First-principles data

crystal & symmetry & lab value & method & result \\
\hline
CPO2NF2 & I-4, no. 82 & - & r2SCAN+rVV10 shifted to the HSE06 gap & n(E ⊥ c) at 589 nm 1.60; refractive index n in the crystallographic c direction at λ = 589 nm 1.41 \\
CuTi2O5 & C2/c & - & r2SCAN shifted to the HSE06 gap & RI at 589 nm (50° from the c axis) 2.28; refractive index for 589 nm light polarised parallel to the b-axis 2.34; n (λ = 589 nm, E at 32° to a) 2.35 \\
SeO2 (selenium dioxide) & P4_2/mbc, no. 135 & refractive index 1.76 (at 589 nm, in the basal plane), refractive index 1.76 (at 589 nm) & r2SCAN+rVV10 shifted to the HSE06 gap & n(E ⊥ c) at 589 nm 2.00; refractive index n in the crystallographic c direction at λ = 589 nm 2.10 \\
La2MnZrS6 & P21/c & - & r2SCAN shifted to the HSE06 gap & n (λ = 589 nm, E at 23° to a) 2.89; RI at 589 nm (57° from the c axis) 2.94; refractive index for 589 nm light polarised parallel to the b-axis 3.03 \\
Rb2PbSeS & P21/m & - & r2SCAN+rVV10 shifted to the HSE06 gap & n (λ = 589 nm, E at 12° to a) 2.37; RI at 589 nm (24° from the c axis) 2.73; refractive index for 589 nm light polarised parallel to the b-axis 2.87 \\
C2H9Ag2N2S3Sb & Pc, no. 7 & - & r2SCAN+rVV10 shifted to the HSE06 gap & refractive index for 589 nm light polarised parallel to the b-axis 2.33; RI at 589 nm (15° from the c axis) 2.39; n (λ = 589 nm, E at 45° to a) 2.45 \\
K2NaNpSe4 & P2/m, no. 10 & - & r2SCAN+rVV10 shifted to the HSE06 gap & n (λ = 589 nm, E at 48° to a) 2.18; refractive index for 589 nm light polarised parallel to the b-axis 2.23; RI at 589 nm (30° from the c axis) 2.67 \\
ordered NaSn0.5Ge0.5P & P3m1, no. 156 & - & r2SCAN+rVV10 shifted to the HSE06 gap & n(E ⊥ c) at 589 nm 3.82; refractive index n in the crystallographic c direction at λ = 589 nm 3.35 \\
LiAcCl4 & I4_1/a, no. 88 & - & r2SCAN+rVV10 shifted to the HSE06 gap & n(E ⊥ c) at 589 nm 1.78; refractive index n in the crystallographic c direction at λ = 589 nm 1.80 \\
TeBr4 & C2/c & - & r2SCAN+rVV10 shifted to the HSE06 gap & refractive index for 589 nm light polarised parallel to the b-axis 2.61; n (λ = 589 nm, E at 30° to a) 2.66; RI at 589 nm (30° from the c axis) 2.84 \\
BiCd3GaO6 & R3m, no. 160 & - & r2SCAN shifted to the HSE06 gap & n(E ⊥ c) at 589 nm 2.32; refractive index n in the crystallographic c direction at λ = 589 nm 2.26 \\
Cs3Sr2PaS6 & C2/m & - & r2SCAN+rVV10 shifted to the HSE06 gap & refractive index along c* at a wavelength of 589 nm 2.13; refractive index for 589 nm light polarised parallel to the b-axis 2.15; na(589 nm) 2.15 \\
Ca2ScNpN4 & P2/m & - & r2SCAN shifted to the HSE06 gap & RI at 589 nm (31° from the c axis) 2.61; refractive index for 589 nm light polarised parallel to the b-axis 2.90; n (λ = 589 nm, E at 13° to a) 2.92 \\
BaBeNpS4 & P2_1/m, no. 11 & - & r2SCAN shifted to the HSE06 gap & RI at 589 nm (5° from the c axis) 2.50; refractive index for 589 nm light polarised parallel to the b-axis 2.75; n (λ = 589 nm, E nearly ⊥ bc) 3.03 \\
Ba5GaRh2O11 & Pnma & - & r2SCAN shifted to the HSE06 gap & na(589 nm) 0.81; refractive index for 589 nm light polarised parallel to the b-axis 2.03; refractive index n in the crystallographic c direction at λ = 589 nm 1.76 \\
CuGaICl3 & P1, no. 1 & - & r2SCAN+rVV10 shifted to the HSE06 gap & RI at 589 nm (37° from the c axis) 1.89; n (λ = 589 nm, E at 23° to a) 1.91; principal refractive index at 589 nm (54° from b) 2.01 \\
Na2TlGdO4 & Fmmm, no. 69 & - & r2SCAN shifted to the HSE06 gap & na(589 nm) 2.17; refractive index for 589 nm light polarised parallel to the b-axis 2.18; refractive index n in the crystallographic c direction at λ = 589 nm 2.15 \\
Hf3Ni4Bi2Sb2 & I-42m, no. 121 & - & r2SCAN shifted to the HSE06 gap & n(E ⊥ c) at 589 nm 5.46; refractive index n in the crystallographic c direction at λ = 589 nm 5.48 \\
C16H28Cu4I4N4O2S2 & P-1 & - & r2SCAN+rVV10 shifted to the HSE06 gap & n (λ = 589 nm, E at 20° to a) 1.81; RI at 589 nm (39° from the c axis) 1.88; principal refractive index at 589 nm (18° from b) 1.92 \\
Sr4RuO6 & R-3c & - & r2SCAN shifted to the HSE06 gap & n(E ⊥ c) at 589 nm 2.16; refractive index n in the crystallographic c direction at λ = 589 nm 2.18 \\
InVO2(SeO3)2 & Pm & - & r2SCAN shifted to the HSE06 gap & RI at 589 nm (26° from the c axis) 1.96; n (λ = 589 nm, E at 18° to a) 2.00; refractive index for 589 nm light polarised parallel to the b-axis 2.31 \\
RbAlBr6 & P1 & - & r2SCAN+rVV10 shifted to the HSE06 gap & RI at 589 nm (30° from the c axis) 1.70; principal refractive index at 589 nm (29° from b) 1.74; n (λ = 589 nm, E at 43° to a) 2.54 \\
BiBO3 (bismuth orthoborate) & Pna2_1, no. 33 & - & r2SCAN shifted to the HSE06 gap + SOC & na(589 nm) 2.14; refractive index for 589 nm light polarised parallel to the b-axis 2.24; refractive index n in the crystallographic c direction at λ = 589 nm 2.27 \\
NdPS & Pnma & - & r2SCAN shifted to the HSE06 gap & na(589 nm) 3.47; refractive index for 589 nm light polarised parallel to the b-axis 3.63; refractive index n in the crystallographic c direction at λ = 589 nm 3.13 \\